Computed values

amorphous InGaZnO4 with 3.4 HBr nm⁻² adsorbed on the clean surface, removal of one surface atom as H2O(g), 1.16 nm² cell by rev-vdW-DF2//r2SCAN+rVV10 (remark: not checked against measurements; a rebuilt layer, which a real surface needn't reach; an upper bound; one patch of a glass that a learned potential made) -> energy cost of removal at the easiest site found, with any ligands abstracted from the surface 1.66 eV
the aqueous conversion of [Ga(C6H4O2)(OH)(H2O)3] (octahedral, singlet, ligand bound by 2 phenolic O) to [Ga(C6H4O2)(OH)(H2O)2] (trigonal bipyramidal, singlet, ligand bound by 2 phenolic O), balanced by liquid water; ligand, in any protonation state: catecholate by r2SCAN-D4/SMD//B3LYP-D4 with no outer waters (remark: not checked against measurements) -> change in standard Gibbs free energy at 25 °C 4.4 kJ mol⁻¹
gas-phase ion-pair formation e⁻ + ZnMe(NEtMe) → Zn(NEtMe)⁺ + CH3⁻ + e⁻ by PBE0-D3(BJ)//ωB97X-D3(BJ) (remark: not checked against measurements) -> reaction threshold energy from thermochemistry at 0 K 10.28 eV
CaF2 (space group Fm-3m), Ge on Ca's site by r2SCAN -> nearest-neighbour distance dNN of Ge (neighbour: F), charge -3 2.29 Å, Δr(Ge) from the lattice site, q = -3 1.07 Å, nearest-neighbour distance dNN of Ge (neighbour: F), charge -4 2.37 Å, Δr(Ge) from the lattice site, q = -4 1.12 Å
hafnon (HfSiO4), (Y(Hf)–H(i)) defect complex, charge 0, C1 symmetry, local vibrational mode: the 3rd highest of 4, in a phonon gap by r2SCAN -> fractional contribution to the kinetic energy of the mode from one oxygen atom located 0.99 Å from the defect hydrogen 0.45, kinetic energy distribution (KED) fraction for the H atom in the defect 0.22, fraction of the mode's kinetic energy on a nearby Si atom 0.18, tilt of the defect H atom's oscillation direction away from the c-axis 46 °
Si3Ge (P-4m2) with Bi on 0.694% of the Si sites (2.5×10²⁰ cm⁻³), ordered alloy, periodic array of neutral dopants, site beside 2 Si and 2 Ge, at the undoped r2SCAN lattice, site symmetry mm2, no spin-orbit coupling by r2SCAN (remark: not checked against measurements; another form is close in energy, and other methods may prefer it) -> Fermi energy measured from the bottom of the conduction band for rigid filling of the undoped host bands with as many electrons 0.253 eV, density of states at the Fermi energy for a rigid-band model of the pristine host with equal electron density 2.5e+21 per eV per cm³
SiO2 on polar-face GaN, Ga atom (bonded to 1 H at 1.74 Å and 4 N at 1.97 to 2.08 Å; bonded to the added H; 1.2 Å into the GaN from the interface at the N face (000-1) of GaN) at interstitial H (charge -1; 2.0 Å into the GaN from the interface at the N face (000-1) of GaN) in a stack by HSE06 ΔSCF (remark: atoms' shifts narrowly missed their lab check; one small model of the interface) -> Ga 2p binding energy shift referenced to the average in the interior of defect-free GaN -0.42 eV
an O vacancy holding one H in amorphous In-Ga-Zn oxide (In:Ga:Zn = 10:1:1), charge -1, with H bonded to In at 1.82 Å, In at 1.98 Å, and 2.58 Å from the nearest O by r2SCAN (remark: a learned potential made the glass; this method's wavenumbers just missed their lab check) -> frequency of the highest harmonic H mode 1504 1/cm, net Bader charge of H -0.47 e